Computed values

Calculations on Ti₃GaC (Cmcm) with AM05 (remark: doubtful: it includes the strain energy of another functional's geometry) yield an E_form of -0.71 eV per atom.